Calculated properties

tetragonal InSb₂O₄Cl (P4/mmm, no. 123)
functional: r2SCAN
onset energy of strong light absorption (abs. coeff. 10/μm): 3.604 eV
reflectance R at λ = 589 nm: 18.87 %
n at 589 nm: 2.535
absorption index k at 589 nm: 0.035
n at 193 nm: 2.053
absorption index k at 193 nm: 1.885

trigonal Pt-Pd compound Pt₇Pd₂(0001) surface (P3̄1m, no. 162), 6.8 Å slab
functional: WC
N(E) within ~0.2 eV of E_F: 2.412 states/eV per atom

V2WSi6 (C222), (001) surface, 6.4 Å film
functional: optB86b-vdW
N(E) within ~0.2 eV of E_F: 0.984 states/eV per atom

Na3GaF6 (R-3), Pb substituting for Ga, 1 in 4
functional: DD-RSH-CAM
remark: doubtful
computed largest energy gap near the Fermi level: 4.977 eV

L12 TiAl3 (Pm-3m), (111) surface, 4.6 Å film
functional: PBEsol+DMFT
maximum long-time d-shell magnetic moment in the paramagnetic phase: 0.406 Bohr magnetons
maximum equal-time d-shell moment: 1.692 Bohr magnetons

monoclinic ordered Ga₀.₅Al₀.₅P (C2, no. 5), neutral aluminum vacancy (V_Al) (site 1 of 4), 32-atom cell, μ_i = μ_i(pure element)
functional: PET-OMat-S (machine-learned potential)
formation energy: 4.81 eV

monoclinic LaThPt₄Si₄ (lanthanum thorium platinum silicide) (C2/m, no. 12), neutral oxygen interstitial defect (Oᵢ), 30-atom cell, μ_i = μ_i(pure element)
functional: r2SCAN+rVV10
remark: doubtful: it includes the strain energy of another functional's geometry
formation energy: -3.25 eV

tetragonal Y-Rh-Bi compound YRhBi₂(100) surface (P4/nmm, no. 129), 9.0 Å slab
functional: BEEF-vdW
remark: doubtful: it includes the strain energy of another functional's geometry
surface energy: 0.64 J/m²

V2O3 (C2/m), (100) surface, 5.0 Å film
functional: r2SCAN
computed energy gap: 0.00 eV
observed: bulk V2O3 (phase not stated): band gap = 0.6 eV (approximate, insulating phase below about 150 K)

hexagonal Ti₄GaC₂S (P6̄m2, no. 187)
functional: SOGGA
N(E) within ~0.2 eV of E_F: 0.287 states/eV per atom

VTeI (P21/m), sheet, 1 layer
functional: rev-vdW-DF2
enthalpy of formation: -0.45 eV atom⁻¹

monoclinic TiTa₂Te₄ (titanium tantalum telluride) (C2/m, no. 12), (110) face, 6.9 Å slab
functional: PBEsol
N(E) within ~0.2 eV of E_F: 0.677 states/eV per atom
spin polarisation in the vicinity of the Fermi level: 14.82 %
largest on-site spin moment: 0.720 Bohr magnetons

monoclinic AgHg₂InS₄ (silver mercury indium sulfide) (Cm, no. 8)
functional: PBEsol
lowest zone-centre optic mode frequency (negative when imaginary): 23.54 cm^-1

TiV₂Se₆ (titanium vanadium selenide), 2D sheet
functional: LDA
WF: 5.28 eV

trigonal Si₃CGe₂(112̄0) surface (P3m1, no. 156), 7.3 Å slab
functional: rev-vdW-DF2
WF: 4.76 eV

tetragonal MgCu₂SiS₄(100) surface (I4̄2m, no. 121), 13.4 Å slab
functional: r2SCAN
computed min. direct gap: 1.556 eV
observed: bulk MgCu2SiS4 (orthorhombic, Pmn21): band gap = 3.2 eV

InGeO3 (P-31m), (10-10) surface, 18.5 Å film
functional: HSE06
mean nearest-neighbor separation: 1.852 Å
film thickness (nucleus to nucleus): 16.80 Å
closest atom–atom distance: 1.775 Å

orthorhombic Ti-Nb-Sn compound Ti₂NbSn (Cmcm, no. 63)
functional: PBEsol
N(E) within ~0.2 eV of E_F: 0.905 states/eV per atom

Sc₃Se (scandium selenide), (001) thin film, t ≈ 8 Å, outermost Sc atoms replaced with Al
functional: PBEsol+SOC
WF: 4.04 eV

monoclinic As₂S₂Se (P2₁/c, no. 14), 2D sheet, 2L
functional: HISS
valence band maximum below the vacuum level: 6.52 eV

YCu2Zn (Pnma), (100) surface, 6.8 Å film
functional: MVS
N(E) within ~0.2 eV of E_F: 0.507 states/eV per atom

tetragonal Mg₂Ru₂P (magnesium ruthenium phosphide) (P4/mbm, no. 127)
functional: r2SCAN
computed energy gap: 0.00 eV

monoclinic Fe₁₀Si (iron silicide) (C2/m, no. 12), (100) face, 14.9 Å slab
functional: PBEsol
N(E) within ~0.2 eV of E_F: 0.956 states/eV per atom
spin polarisation in the vicinity of the Fermi level: 2.17 %
largest on-site spin moment: 2.855 Bohr magnetons

Ca2NbN3 (C2/c), (110) surface, 10.8 Å film
functional: HSE06
surface energy: 1.27 J/m²

monoclinic HfSeTe (Pm, no. 6), 2D sheet, 1L
functional: MS-B86bl
N(E) within ~0.2 eV of E_F: 0.130 states/eV per atom

Rh2S3 (Pbcn), (010) surface, 8.9 Å film
functional: PBEsol
computed energy gap: 0.00 eV
observed: bulk Rh2S3 (orthorhombic, Pbcn): band gap = 0.8 eV (thermal gap)

trigonal Y₂Tl₂SSe₃ (P3m1, no. 156), neutral yttrium vacancy (V_Y) (next to 6 Se), calculated in a cell of 32 atoms
functional: r2SCAN
remark: doubtful
net magnetic moment of the simulation cell (spin only): 0.005 Bohr magnetons
largest on-site spin moment: 0.000 Bohr magnetons

hexagonal MgLa₃AlS₇ (magnesium lanthanum aluminum sulfide) (P6₃, no. 173), substitutional phosphorus impurity at the sulfur site (P_S) (site 3 of 3), 1 of 14 replaced
functional: r2SCAN+rVV10
net magnetic moment of the simulation cell (spin only): 1 Bohr magnetons
largest on-site spin moment: 0.417 Bohr magnetons

tetragonal Ta-Nb-W-Mo compound TaNbWMo (P4mm, no. 99)
functional: r2SCAN+SOC
N(E) within ~0.2 eV of E_F: 0.640 states/eV per atom
mean Fermi velocity ⟨v_F⟩: 6.825 10⁵ m/s

Li2TaNbO6 (Pmm2), neutral O vacancy (next to 2 Li and 2 Nb), 40-atom cell
functional: r2SCAN
remark: doubtful: the moment doesn't fit the electron count, so bands are partly filled on this k-mesh
net magnetic moment of the simulation cell (spin only): 1.556 Bohr magnetons
largest on-site spin moment: 0.161 Bohr magnetons

CaSb (P63/mmc), (10-10) surface, 12.3 Å film
functional: PBEsol
remark: doubtful: the cells may differ in a second way, such as a distortion that only some of them made, so their differences needn't come from the stated change
surface energy: 0.51 J/m²

A15 Mo₃Ge (Pm3̄n, no. 223)
functional: r2SCAN
enthalpy of formation: -0.16 eV atom⁻¹
observed: formation enthalpy = -21 kJ/mol, or -0.0544 eV/atom